DFT results

r²SCAN run on Zr-Fe-Ir compound Zr2FeIr (Fm-3m) finished: magnitude of the Zr spin magnetic moment with spin-orbit coupling = 0.27 μ_B, magnitude of the Fe spin magnetic moment with spin-orbit coupling = 1.99 μ_B, magnitude of the Ir spin magnetic moment with spin-orbit coupling = 0.18 μ_B, net spin moment with SOC = 1.11 μB per formula unit
r²SCAN run on Li-Fe-Pt compound LiFePt6 (Fm-3m) finished: magnitude of the Fe spin magnetic moment with spin-orbit coupling = 3.52 μ_B, magnitude of the Pt spin magnetic moment with spin-orbit coupling = 0.19 μ_B, net spin moment with SOC = 4.45 μB per formula unit
r²SCAN run on TaCoAs (tantalum cobalt arsenide) (Pnma) finished: magnitude of the Co spin magnetic moment with spin-orbit coupling = 0.80 μ_B, net spin moment with SOC = 0.79 μB per formula unit
r²SCAN run on Mn2RhAu6 (C2/m) finished: magnitude of the Mn spin magnetic moment with spin-orbit coupling = 4.20 μ_B, magnitude of the Rh spin magnetic moment with spin-orbit coupling = 0.24 μ_B
r²SCAN run on Eu-Pd-Pb compound EuPdPb2 (Cmcm) finished: magnitude of the Eu spin magnetic moment with spin-orbit coupling = 6.83 μ_B
r2SCAN+U run on TlPb2CeBr8 (P2/m) finished: magnitude of the Ce spin magnetic moment with spin-orbit coupling = 1.00 μ_B, net spin moment with SOC = 0.99 μB per formula unit
r²SCAN run on Ni3Ga2Te2 (nickel gallium telluride) (R-3m) finished: magnitude of the Ni spin magnetic moment with spin-orbit coupling = 0.24 μ_B
r²SCAN run on La2NiIr3Ge4 (P-4m2) finished: magnitude of the Ni spin magnetic moment with spin-orbit coupling = 0.45 μ_B
r2SCAN+rVV10 run on Am4O3Br4 (Pmm2) finished: magnitude of the Am spin magnetic moment with spin-orbit coupling = 5.46 μ_B, net spin moment with SOC = 25.39 μB per formula unit
r2SCAN+U run on RaFeOsO6 (radium iron osmium oxide) (P312) finished: magnitude of the Fe spin magnetic moment with spin-orbit coupling = 3.93 μ_B, magnitude of the Os spin magnetic moment with spin-orbit coupling = 0.38 μ_B
r²SCAN run on ZrFe4Ir (F-43m) finished: magnitude of the Zr spin magnetic moment with spin-orbit coupling = 0.39 μ_B, magnitude of the Fe spin magnetic moment with spin-orbit coupling = 2.74 μ_B, magnitude of the Ir spin magnetic moment with spin-orbit coupling = 0.84 μ_B, net spin moment with SOC = 10.73 μB per formula unit
r2SCAN+U run on Cu2Mn3Sn(PO4)6 (P1) finished: magnitude of the Cu spin magnetic moment with spin-orbit coupling = 0.70 μ_B, net spin moment with SOC = 3.00 μB per formula unit
r²SCAN run on V-Pd-Au compound VPd2Au6 (C2/m) finished: magnitude of the V spin magnetic moment with spin-orbit coupling = 2.23 μ_B
r²SCAN run on Sc-Hf-Al compound Sc12HfAl3 (P4/mmm) finished: magnitude of the Hf spin magnetic moment with spin-orbit coupling = 0.20 μ_B, net spin moment with SOC = 2.74 μB per formula unit
r²SCAN run on Tl2CdRuO6 (thallium cadmium ruthenium oxide) (R3) finished: magnitude of the Ru spin magnetic moment with spin-orbit coupling = 1.23 μ_B, net spin moment with SOC = 2.08 μB per formula unit
r²SCAN run on HfNb3S6 (hafnium niobium sulfide) (P6_322) finished: magnitude of the Hf spin magnetic moment with spin-orbit coupling = 0.27 μ_B, net spin moment with SOC = 0.91 μB per formula unit
r2SCAN+rVV10 run on K3PbNp3S8 (potassium lead neptunium sulfide) (R-3m) finished: magnitude of the Np spin magnetic moment with spin-orbit coupling = 3.04 μ_B, net spin moment with SOC = 9.59 μB per formula unit
r²SCAN run on Ti2CuBi3 (P-4m2) finished: magnitude of the Ti spin magnetic moment with spin-orbit coupling = 0.44 μ_B, net spin moment with SOC = 1.09 μB per formula unit
r²SCAN run on AcMnCuH6 (P-6m2) finished: magnitude of the Mn spin magnetic moment with spin-orbit coupling = 2.48 μ_B
r²SCAN run on LaRhPtAs2 (P4/nmm) finished: magnitude of the Rh spin magnetic moment with spin-orbit coupling = 0.41 μ_B
r2SCAN+U run on MnCr2SnO6 (manganese chromium tin oxide) (R3) finished: magnitude of the Mn spin magnetic moment with spin-orbit coupling = 4.14 μ_B, magnitude of the Cr spin magnetic moment with spin-orbit coupling = 2.44 μ_B, net spin moment with SOC = 1.00 μB per formula unit
r²SCAN run on Ni-Ir-Sn compound Ni2IrSn (P4/mmm) finished: magnitude of the Ni spin magnetic moment with spin-orbit coupling = 0.45 μ_B, net spin moment with SOC = 0.90 μB per formula unit
r2SCAN+rVV10 run on Ba2Np3Se8 (barium neptunium selenide) (C2/m) finished: magnitude of the Np spin magnetic moment with spin-orbit coupling = 2.87 μ_B
r²SCAN run on CuOsF6 (copper osmium fluoride) (P-31c) finished: magnitude of the Cu spin magnetic moment with spin-orbit coupling = 0.45 μ_B, magnitude of the Os spin magnetic moment with spin-orbit coupling = 1.17 μ_B, net spin moment with SOC = 2.90 μB per formula unit
r2SCAN+U run on RbPbCuF6 (Imma) finished: magnitude of the Cu spin magnetic moment with spin-orbit coupling = 1.19 μ_B
r²SCAN run on La2VIr3P4 (lanthanum vanadium iridium phosphide) (P-4m2) finished: magnitude of the V spin magnetic moment with spin-orbit coupling = 1.87 μ_B
r²SCAN run on CuZnPu2O8 (copper zinc plutonium oxide) (Cmmm) finished: magnitude of the Cu spin magnetic moment with spin-orbit coupling = 0.66 μ_B, magnitude of the Pu spin magnetic moment with spin-orbit coupling = 1.74 μ_B, magnitude of the O spin magnetic moment with spin-orbit coupling = 0.12 μ_B, net spin moment with SOC = 2.77 μB per formula unit
r²SCAN run on MnRh4Zn2Sn (P4/mmm) finished: magnitude of the Mn spin magnetic moment with spin-orbit coupling = 3.95 μ_B
r²SCAN run on TlMnSe2 (thallium manganese selenide) (R-3m) finished: magnitude of the Mn spin magnetic moment with spin-orbit coupling = 4.05 μ_B, net spin moment with SOC = 4.05 μB per formula unit
r2SCAN+rVV10 run on MnIn4SnSe8 (manganese indium tin selenide) (R3m) finished: magnitude of the Mn spin magnetic moment with spin-orbit coupling = 4.31 μ_B, net spin moment with SOC = 4.79 μB per formula unit
r2SCAN+U run on NaAc4Co3O12 (Im-3) finished: magnitude of the Co spin magnetic moment with spin-orbit coupling = 1.46 μ_B, net spin moment with SOC = 4.24 μB per formula unit
r²SCAN run on Fe3IrAl4 (Pmmm) finished: magnitude of the Fe spin magnetic moment with spin-orbit coupling = 2.21 μ_B, net spin moment with SOC = 1.75 μB per formula unit